First-principles data

We ran MACE-MPA-0 (machine-learned potential) on CuNi2PtTi4 [P4mm, #99] (remark: without LO-TO splitting) and found that its highest-frequency Γ mode without LO–TO splitting is 251 cm⁻¹.